Simulation summary

Task: estimate the PBE+D3(BJ) result for ZrPtS4 (P2/m, No. 10) ((100) biaxial strain, ε∥ = -3%, ε⊥ = 0) (remark: doubtful).
Answer: electron band mass 0.62 m0

Task: estimate the DFT (PBEsol) result for Zn3SSe2 (P3m1, No. 156) (+1% [1-100] uniaxial strain, lateral dimensions fixed).
Answer: electron band mass 0.11 m0

Task: estimate the DFT (PBE) result for YSc3Al2N6 (C2) (-1% biaxial strain in the (001) plane) (remark: doubtful).
Answer: electron band mass 0.31 m0

Task: estimate the DFT (PBE) result for Na2MgC2O6 (R-3, No. 148) (under 5 GPa pressure).
Answer: electron band mass 1.24 m0